DFT results

Formula  Symmetry  Case  Theory  Result
Li2In  I4/mmm  -  r2SCAN  resistivity times mean free path, ρλ (in the basal plane) 9.331 10⁻¹⁶ Ω m²; resistivity times mean free path, ρλ (along c) 36.67 10⁻¹⁶ Ω m²
CaPdRhGe2  I-4m2  -  PBEsol  resistivity times mean free path, ρλ (in the basal plane) 13.94 10⁻¹⁶ Ω m²; resistivity times mean free path, ρλ (along c) 14.56 10⁻¹⁶ Ω m²; Poisson's ratio (Hill average) 0.326; longitudinal speed of sound in a polycrystal 4.720 km/s; transverse speed of sound in a polycrystal 2.396 km/s; elastic Debye temperature 306.1 K
tetragonal SrCa2Al  P4/mmm, tetragonal  -  r2SCAN  resistivity times mean free path, ρλ (in the basal plane) 19.02 10⁻¹⁶ Ω m²; resistivity times mean free path, ρλ (along c) 13.61 10⁻¹⁶ Ω m²
rhombohedral BaPdNiSi  R3m, rhombohedral  -  r2SCAN  resistivity times mean free path, ρλ (in the basal plane) 8.013 10⁻¹⁶ Ω m²; resistivity times mean free path, ρλ (along c) 64.18 10⁻¹⁶ Ω m²
Au  -  uniaxial strain ∥ [111]: +1.5%, transverse dimensions constant  PBEsol  resistivity times mean free path, ρλ (in the basal plane) 8.382 10⁻¹⁶ Ω m²; resistivity times mean free path, ρλ (along c) 8.516 10⁻¹⁶ Ω m²; energy relative to the unstrained cell 2.040 meV/atom; uniaxial stress, positive in tension 2.737 GPa
α-TiAu  -  -  PBEsol  resistivity times mean free path, ρλ (in the basal plane) 11.17 10⁻¹⁶ Ω m²; resistivity times mean free path, ρλ (along c) 25.91 10⁻¹⁶ Ω m²
tetragonal TiRhCu2  P4/mmm, tetragonal  -  r2SCAN  resistivity times mean free path, ρλ (in the basal plane) 8.823 10⁻¹⁶ Ω m²; resistivity times mean free path, ρλ (along c) 19.19 10⁻¹⁶ Ω m²
rhombohedral BaAgZn2  R-3m, rhombohedral  -  r2SCAN  resistivity times mean free path, ρλ (in the basal plane) 12.42 10⁻¹⁶ Ω m²; resistivity times mean free path, ρλ (along c) 21.41 10⁻¹⁶ Ω m²
LaAl2C2  P-3m1  -  PBEsol  resistivity times mean free path, ρλ (in the basal plane) 11.71 10⁻¹⁶ Ω m²; resistivity times mean free path, ρλ (along c) 128.5 10⁻¹⁶ Ω m²; Poisson's ratio (Hill average) 0.183; longitudinal speed of sound in a polycrystal 7.540 km/s; transverse speed of sound in a polycrystal 4.698 km/s; elastic Debye temperature 643.1 K
LaYZn2In2  P-3m1  -  r2SCAN  resistivity times mean free path, ρλ (in the basal plane) 17.77 10⁻¹⁶ Ω m²; resistivity times mean free path, ρλ (along c) 36.37 10⁻¹⁶ Ω m²; Poisson's ratio (Hill average) 0.219; longitudinal speed of sound in a polycrystal 4.311 km/s; transverse speed of sound in a polycrystal 2.586 km/s; elastic Debye temperature 294.0 K
tetragonal Cu3Zn  P4/mmm, tetragonal  -  r2SCAN  resistivity times mean free path, ρλ (in the basal plane) 6.929 10⁻¹⁶ Ω m²; resistivity times mean free path, ρλ (along c) 7.675 10⁻¹⁶ Ω m²
tetragonal LaCuNiGe2  I-4m2, tetragonal  -  PBEsol  resistivity times mean free path, ρλ (in the basal plane) 14.75 10⁻¹⁶ Ω m²; resistivity times mean free path, ρλ (along c) 9.479 10⁻¹⁶ Ω m²; Poisson's ratio (Hill average) 0.309; longitudinal speed of sound in a polycrystal 4.806 km/s; transverse speed of sound in a polycrystal 2.529 km/s; elastic Debye temperature 326.1 K